First-principles data

- Nb2O5 [Pmmn]: GGA-PBEsol elastic-constant Debye temperature TD 481.7 K
- bismuth aluminum oxide BiAl3O6 [R3]: r²SCAN elastic-constant Debye temperature TD 610.1 K
- Ga2In2N3As [Pm]: GGA-PBE elastic-constant Debye temperature TD 371.9 K
- ZnSiN2 [P3m1]: GGA-PBE elastic-constant Debye temperature TD 663.3 K